Computed values

C on O's site near the interface of amorphous SiO2 on amorphous InGaZnO4 (model 2), 3.4 Å into the amorphous InGaZnO4 from interface 2; HISS (remark: one site in one model; the glass itself may hold the carrier; includes a wider rearrangement of the stack; its depth differs with its charge; the same calculation in HSE06 missed its lab check); (+4/-2) charge transition level above the VBM of amorphous InGaZnO4 3.36 eV